Simulation summary

Formula	Method	Remark	Zr-Si bond length in the first product (bond formed by the reaction) [Å]	Mayer bond order (MBO) of the newly formed Zr–Si bond in the first product	Partial atomic charge (Hirshfeld) on Zr in product 1 [e]
reaction of ZrCl4 with SiHCl3 to form Zr(SiCl3)Cl3 and HCl in the gas phase	ωB97X-D3(BJ)	an atom bridges the metal and another atom in the product	2.64	0.79	0.50